At the PBEsol level, HfCoSi (F4̄3m) shows a density of states within about 0.2 eV of the Fermi level of 1.451 states/eV per atom, a mean Fermi velocity of 1.712 10⁵ m/s, a spin polarisation near the Fermi level of -24.13 % and a largest spin moment on one atom of 0.414 μB.